First-principles data

According to r²SCAN+U shifted to the HSE06 gap, NaCr2Cl6 (#12) has a refractive index n_b at 589 nm of 1.73, a n(589 nm) nearly ⊥ ab of 1.91 and a 589 nm refractive index along an indicatrix axis inclined at 5° to a of 2.00.